Ge(100)(2×1) with two H atoms per dimer (one on each Ge), etch step (*Ge)2(*GeH)Ge(CH3) + H2O(g) → (*Ge)2Ge(CH3)(OH) + *GeH2 (H2O breaking the Ge-Ge dimer bond), in-plane cell area of 1.28 nm² | HSE06-D3(BJ)//r²SCAN+rVV10 with a ωB97M-V cluster correction (remark: not checked against measurements) | adsorption energy E_ads before reaction (negative = exothermic): -0.19 eV | product energy relative to the separated reactants: 0.02 eV
low-cristobalite SiO2(101) carrying 4.9 single (Q³) SiOH groups per 100 Å², reaction O-H* + ZrCp(NMe2)3 → O-Zr(NMe2)3* + CpH (first ligand exchange), simulation cell of area 1.63 nm² | r²SCAN+rVV10 (remark: not checked against measurements) | adsorption energy E_ads of the reactant (negative = exothermic): -1.11 eV | net energy change from isolated reactants to isolated products at the most favorable site examined: -0.94 eV
otherwise H-terminated Si(001)-(2×1) with rebonded SB steps, reaction PH2C(CH3)3(g) → PH2* + C(CH3)3* (dissociative adsorption) at two neighbouring rebonded atoms at a step's foot (bare Si and bare Si), surface supercell of 4.73 nm² | rev-vdW-DF2//r²SCAN+rVV10 (remark: not checked against measurements) | E_ads before reaction (negative = bound): -1.69 eV | reaction energy from separated reactants to product: -2.81 eV